* orthorhombic W₂MoGe₂Si₄ in Imm2, No. 44, Bi_{Si} defect (next to 4 Ge, 1 Mo, 1 Si and 4 W), 1 out of 12: LDA density of states N(E) averaged over approximately E_F ± 0.4 eV 0.205 states/eV per atom
* cubic scandium dodecaboride(001) surface, thickness t = 11.1 Å: PBEsol density of states N(E) averaged over approximately E_F ± 0.2 eV 0.157 states/eV per atom
* ordered Ta₀.₂₅Nb₀.₇₅S₂, 2D sheet: PET-OMat-S (machine-learned potential) (remark: doubtful: the cell and its end members may not have kept one structure) ΔE_mix vs. isostructural 2D TaS₂ and 2D NbS₂ -3.612 meV/atom
* monoclinic Ge₂BiSbTe₅(010) surface in Cm, No. 8, thickness t = 9.1 Å: PBE (remark: doubtful: it includes the strain energy of another functional's geometry) surface energy γ 0.23 J/m²
* BaNa2S2 in P-3m1, neutral S interstitial, 30-atom cell, from the pure elements: PBEsol E_f 0.64 eV
* trigonal CoPtCu(112̄0) surface in P3m1, No. 156, thickness t = 4.0 Å: PBEsol surface energy γ 2.26 J/m²
* SnSi5 in P-3m1, P substituting for Si (site 3 of 5), 2.5% P: rev-vdW-DF2 density of states N(E) averaged over approximately E_F ± 0.4 eV 0.114 states/eV per atom
* ilmenite magnesium metastannate(0001) surface, thickness t = 9.3 Å: LDA ⟨d_NN⟩ 1.974 Å, film thickness (nucleus to nucleus) 7.547 Å, shortest interatomic contact 1.883 Å
* AlAsN2O in Cc: PBEsol lattice parameter a 9.366 Å, unit cell dimension b 5.799 Å, cell parameter along the c axis 5.062 Å
* CuPt-ordered GaP₀.₅As₀.₅(112̄0) surface in R3m, No. 160, thickness t = 8.0 Å: PBE+D3 ionisation energy 5.20 eV
* HfPb2Si3N8 in C2: PET-MAD-S 1.6 (machine-learned potential) ΔE_f -0.48 eV atom⁻¹
* β-YDS, Al_{Si} defect, x_Al = 25%: AM05 computed widest band gap in the vicinity of the Fermi level 4.917 eV, computed energy gap between occupied and unoccupied states 0.000 eV